Calculated properties

GGA-PBEsol gives NbPt2 (I4/mmm) an electronic density of states near the Fermi level (within about 0.2 eV) of 0.480 states/eV per atom, an average Fermi velocity of 4.661 10⁵ m/s, a shear modulus (VRH average) of 70.15 GPa, a VRH Young's modulus of 193.2 GPa, a C11 of 303.3 GPa and a C12 of 283.3 GPa.
GGA-PBEsol gives PtCd3 (P4/mmm) (fixed PtAu3 cell) an electronic density of states near the Fermi level (within about 0.2 eV) of 0.312 states/eV per atom.
r²SCAN gives Ca6Se3O2 (C2/m) (remark: doubtful: the gap is so narrow that the bands may be inverted) a harmonic mean of the directional hole effective masses of 0.800 mₑ.
SevenNet-l3i5 (machine-learned potential) predicts that ScLiSSe (R3m) has a volume per atom of 21.5 Å³/atom.
GGA-PBEsol gives Na2CdSnSe4 (I-4) a lowest optical-branch frequency at the BZ center (negative for an imaginary mode) of 39.53 cm^-1, an average high-frequency dielectric constant of 5.526 and a directionally averaged long-wavelength refractive index of 2.351.
rSCAN predicts that AgYScAl (F-43m) (on the lattice of MgYScAl) has an electronic density of states near the Fermi level (within about 0.2 eV) of 0.656 states/eV per atom and an average Fermi velocity of 3.291 10⁵ m/s.
GGA-PBEsol gives AlBNP (Pmm2) (-3% biaxial strain in the (010) plane) (remark: doubtful) a strain energy Es of 10.26 meV/atom.
MACE-MPA-0 (machine-learned potential) predicts that Zr3Mn3Co3Si2Ge (Imm2) has a shear modulus (VRH average) of 66.62 GPa, a VRH Young's modulus of 175.4 GPa, a highest phonon frequency at q = 0 for the cell used in the calculation of 318.5 cm^-1, a ZrMnCoGe–ZrMnCoSi mixing energy (F-43m endmembers as reference) of 2.745 meV/atom, a Poisson's ratio νH in the Hill approximation of 0.317 and a vL (polycrystal) of 5.763 km/s.
r²SCAN predicts that In2AlGaO6 (Cm) has a conduction-band effective mass of 0.28 mₑ.
HSEsol gives Ti6Nb3Ni2Pd (Cmmm) a calculated bandgap energy of 0.00 eV.
r²SCAN gives InSn7 (I-42m) a lowest optical-branch frequency at the BZ center (negative for an imaginary mode) of 28.62 cm^-1.
r²SCAN predicts that ordered Cs0.5Rb0.5NaZr0.5Ti0.5O3 (Amm2) has a conduction-band effective mass of 1.88 mₑ.
PET-OMat-S (machine-learned potential) gives Rh2O3(II)-type In2O3 a lowest optical-branch frequency at the BZ center (negative for an imaginary mode) of 94.25 cm^-1.
WC predicts that BaIr2Pd (R3m) has an electronic density of states near the Fermi level (within about 0.2 eV) of 1.085 states/eV per atom and an average Fermi velocity of 2.330 10⁵ m/s.
r²SCAN predicts that Cs4TlCl5 (I4) (ε_[100] = +1.2%, uniaxial) has a lowest optical-branch frequency at the BZ center (negative for an imaginary mode) of 32.80 cm^-1, an average high-frequency dielectric constant of 2.551 and a directionally averaged long-wavelength refractive index of 1.597.
GGA-PBEsol gives Y2ZrP3 (Fmmm) (remark: doubtful: it relaxed to a cell whose proportions differ from the given one's by over 8%) a volume per atom of 20.4 Å³/atom.